DFT results

compound	case	theory	remark	result
GaAs(110) slab, initially bare, with F surface coverage of 5.9 atoms per square nanometre	removal of one surface atom as AsF3(g), 1.35 nm² supercell	rev-vdW-DF2//r2SCAN+rVV10	not checked against measurements; a rebuilt layer, which a real surface needn't reach; an upper bound	removal energy at the easiest site found, with any ligands taken from the surface 3.62 eV
Rh(acac)(cod) adsorbed on Rh(100)	acac: acetylacetonate, cod: 1,5-cyclooctadiene	detailed balance with unit sticking on optB88-vdW//rev-vdW-DF2	the same calculation in rev-vdW-DF2 missed its lab check on binding energies; some starts fell apart, so it may be short-lived	base-10 logarithm of the desorption rate constant in s⁻¹ at 200 °C -15.3; base-10 logarithm of the desorption rate constant in s⁻¹ at 300 °C -9.2; base-10 logarithm of the desorption rate constant in s⁻¹ at 400 °C -4.9
GaP	Pt_Ga defect, charge state +1, S = 1, approximately Cs symmetry	r2SCAN on HSE06 geometries	the ground state is unsure	total net spin on gallium atoms 0.26 electrons; total net spin on phosphorus atoms 1.17 electrons; total net spin on platinum atoms 0.57 electrons
solid Os(C7H7O)(C5H5) (C7H7O has SMILES CC([O-])=C1C=CC=C1)	molecular crystal, SG P21/c, 4 f.u./primitive cell, hypothetical packing modeled on the Ru analog	rev-vdW-DF2	this method missed its lab check on differences between like compounds; probably too high, as the crystal has no thermal expansion or disorder	Δ_subS at 298 K and 1 bar 221 J/(mol K)